Computed values

GGA-PBEsol predicts that Al2PSbO8 in Cmmm has a static permittivity of 12.
PET-MAD-S 1.6 (machine-learned potential) predicts that Au2InSnBiSb in P-4m2 has a volume of 26 Å³ per atom.
GGA-PBEsol gives MgY2O4 in Cmcm a hole mass (harmonic mean over directions) of 1.102 m_e.
rVV10 gives NaCa4B3N6 in Im-3m a hole mass (harmonic mean over directions) of 0.793 m_e.